Compound & Theory & Remark & Barrier to pass through the sheet from where it lands [eV] \\
\hline
one In adatom on free-standing monolayer 1H-MoS2 carrying a columnar O double substitution of S & RPBE on r2SCAN+rVV10 geometries & not checked against measurements & 7.08 \\
single Ta adatom on free-standing pristine monolayer 1H-WSe2 under 2% biaxial tensile strain & RPBE on r2SCAN+rVV10 geometries & not checked against measurements; the top is a crossing of two electronic states; a trap on the path costs more to leave; assumes that the spin changes freely & 0.30 \\